Within DD-PBE0 on HSE06 geometries, a vacancy–Si defect pair (V_Ga–Si_Ga) in GaAs (charge 0, spin 1, about C1 symmetry, nucleus: As with 1 Si at 2.36 Å and 2 Ga at 2.46 to 2.48 Å, 3.9 Å from the atom with the most spin) (remark: the ground state is unsure) is found to have a net spin on the atom (in its Voronoi cell) of 0.066 electrons.